First-principles data

At the PBEsol level, Ni substituting for Mn (4-fold site) in Y3Mn3S8 (R-3m) (1 in 6) (remark: not the ground state) shows a largest spin moment on one atom of 4.064 μB.
According to PBEsol, the (100) surface plane of monoclinic strontium copper nickel fluoride SrCuNiF6 (C2) (film thickness 5.4 Å) (remark: doubtful: two programs disagree under PBEsol) has a net magnetic moment of 0.3 μB per atom.
At the PBEsol level, a substitutional vanadium impurity at the Mo site in Chevrel-phase Mo3S4 (1-in-12 replacement) (remark: doubtful) shows a substitution energy of -0.5 eV.
According to PET-MAD-S 1.6 (machine-learned potential), Zr substituting for Hf in HfNb3WC5 (R3m) (1 in 4) (remark: doubtful: the cells may differ in a second way, such as a distortion that only some of them made, so their differences needn't come from the stated change) has a substitution energy of 0.1 eV.
At the PBEsol level, Rh3Pt13 (Amm2) shows a density of states within about 0.4 eV of the Fermi level of 1.556 states/eV per atom.
At the rev-vdW-DF2 level, the Au_Mo defect in Cr3Si-type Mo3Sn (1-in-24 replacement) (remark: doubtful: it includes the strain energy of another functional's geometry) shows a substitution energy of 1.4 eV.
At the WC level, tetragonal Mg-Hf-Pd compound Mg3HfPd4 (P4/mmm) shows a computed band gap of 0.0 eV.
At the HSE06 level, the neutral v_N defect (site 1 of 6) in trigonal hafnium zirconium niobium nitride HfZr4NbN6 (P3m1) (36-atom supercell, referenced to the pure elements) (remark: doubtful: it includes the strain energy of another functional's geometry) shows a formation energy of 3.3 eV.